Compound  Symmetry  System  Theory  Result  observed
Ce2Pb2N2Se3  R-3m  temperature: 600, bands: hse06, carriers: electrons, doping: 19  strained cells' levels (r2SCAN, without spin-orbit coupling)  electrons' deformation potential 1.7 eV  -
layered perovskite strontium pyroniobate  Cmc21  -  r²SCAN  magnetic moment 0.0 μB/atom  -
SnGe2Se3  P3m1  -  r2SCAN+rVV10  formation energy -0.3 eV/atom  -
TiMg2O3  P-3m1  -  r2SCAN+U  formation energy -2.9 eV/atom  -
L21 AlCu2Sc  -  -  GGA-PBEsol  formation energy -0.4 eV/atom  -
OsAl2  P6222  -  r²SCAN  density 9.76 g/cm³; cohesive energy 5.71 eV/atom  -
AlMg2CuSe4  I-42m  -  PBEsol, with the gap widened to HSE06's  electronic permittivity with the gap widened to HSE06's 5.1; static permittivity with the gap widened to HSE06's 7.4  -
BeB2O4  Pna21  -  r²SCAN  lattice thermal conductivity along a at 300 K by the Boltzmann equation in r2SCAN 81.30 W/(m K); lattice thermal conductivity along b at 300 K by the Boltzmann equation in r2SCAN 135.88 W/(m K); lattice thermal conductivity along c at 300 K by the Boltzmann equation in r2SCAN 99.21 W/(m K); free path beyond which half of the heat is carried at 300 K by the Boltzmann equation in r2SCAN 192.3 nm; mean lattice thermal conductivity with one isotope of each element at 300 K by the Boltzmann equation in r2SCAN 107.96 W/(m K); share of the heat-carrying phonons' scattering that is by four-phonon collisions at 300 K by the Boltzmann equation in r2SCAN 1.3 %  -
ordered Ge0.25Si0.75  R-3m  -  r²SCAN  formation energy 0.0 eV/atom  -
ReRuOsB6  Ama2  -  r²SCAN  shear modulus 247 GPa; Young's modulus 596 GPa  -
ZrFeTe  F-43m  -  HSE  calculated least direct gap 2.56 eV  -
Cd3Pb2O7  Cmc21  -  HSE06 with spin-orbit coupling  excess of the least direct gap over the band gap by HSE06 with spin-orbit coupling 0.00 eV; narrowing of HSE06's band gap by spin-orbit coupling -0.01 eV  -
gadolinia  C2/m  -  r²SCAN  bulk modulus 143 GPa  Gd2O3 (cubic C-type, Ia-3): bulk modulus 188 GPa (pressure derivative fixed at 4)
Mo2Si  Fddd  -  r²SCAN  magnetic moment 0.0 μB/atom  -
NbTi4C3N2  Immm  -  r²SCAN  volume 10 Å³/atom  -
rock-salt hafnium mononitride  Fm-3m  -  r²SCAN  magnetic moment 0.0 μB/atom  -
Cs2BiSb  P21/c  -  r2SCAN+rVV10  volume 48 Å³/atom  -
PtPdFe2  P4/mmm  -  r²SCAN  shear modulus 81 GPa; Young's modulus 214 GPa  -
Sc2NbMo2C4H  R-3m  -  GGA-PBEsol  calculated band gap 0.0 eV  -
LaNiH4  Cmcm  (010) surface, no spin  r²SCAN  work function 3.0 eV  -
L10 PdZn  P4/mmm  -  r²SCAN  density 10.25 g/cm³; energy above competing phases -69 meV/atom; cohesive energy 3.38 eV/atom; states at Fermi level 0.20 per eV per atom  -
Re2Mo3C4  R3m  (0001) surface plane  r²SCAN  work function 4.6 eV  -
RbScTi2O6  R-3  -  PBE0  calculated band gap 6.0 eV  -
Hf3ReRh2  P4/mmm  -  r²SCAN  formation energy -0.8 eV/atom  -